{"compound": "orthorhombic BaHf₂O₆Sr", "space_group": "Pmm2, #25", "system": "+3% biaxial strain in the (100) plane, other dimensions held", "method": "r2SCAN", "electron effective mass m* [mₑ]": 0.59}
{"compound": "trigonal O₄SiSn", "space_group": "P3̄m1, #164", "method": "PBEsol", "electron effective mass m* [mₑ]": 0.43}
{"compound": "AuI", "system": "isolated sheet", "method": "PW91", "remark": "doubtful", "electron effective mass m* [mₑ]": 1.56}
{"compound": "orthorhombic AsGa₃PSb", "space_group": "Imm2, #44", "method": "GLLB-SC", "electron effective mass m* [mₑ]": 0.06}
{"compound": "As₂Ga₃N", "system": "isolated sheet, on the lattice of Ga3P2N", "method": "PBE", "electron effective mass m* [mₑ]": 0.10}
{"compound": "rhombohedral GeO₃Ti", "space_group": "R3̄, #148", "system": "-2% biaxial strain in the (0001) plane", "method": "rev-vdW-DF2", "electron effective mass m* [mₑ]": 1.49}
{"compound": "TiO2", "space_group": "Fd-3m", "system": "-0.75% biaxial strain in the (110) plane", "method": "GFN1-xTB (tight binding)", "electron effective mass m* [mₑ]": 1.74, "experiment": "unstrained TiO2 (anatase, I41/amd): electron mass = 1 m_e (approximate)"}
{"compound": "CsCl-type CsH", "space_group": "Pm3̄m, #221", "method": "PBE", "electron effective mass m* [mₑ]": 0.38}
{"compound": "orthorhombic GaHgO₂", "space_group": "Cmmm, #65", "method": "PBE", "electron effective mass m* [mₑ]": 0.33}
{"compound": "orthorhombic ClIIn₂", "space_group": "Amm2, #38", "system": "+1.2% biaxial strain in the (001) plane", "method": "LDA (VWN)", "electron effective mass m* [mₑ]": 0.26}
{"compound": "trigonal AsGa₂InP₂", "space_group": "P3m1, #156", "method": "r²SCAN+D3(BJ)", "electron effective mass m* [mₑ]": 0.10}
{"compound": "tetragonal AgNaO", "space_group": "I4/mmm, #139", "method": "PBEsol", "electron effective mass m* [mₑ]": 0.52}
{"compound": "ilmenite-type MgO₃Sn", "system": "-1.5% biaxial strain in the (0001) plane", "method": "PBEsol", "electron effective mass m* [mₑ]": 0.30}
{"compound": "monoclinic Ge₅N₈Si", "space_group": "Pm, #6", "system": "+1.5% biaxial strain in the (010) plane", "method": "LDA", "electron effective mass m* [mₑ]": 0.30}
{"compound": "trigonal AuO₂Sb", "space_group": "P3m1, #156", "method": "PBE", "electron effective mass m* [mₑ]": 0.99}
{"compound": "TiSiC2", "space_group": "Cm", "system": "-0.8% biaxial strain in the (001) plane", "method": "r2SCAN", "remark": "doubtful", "electron effective mass m* [mₑ]": 0.58}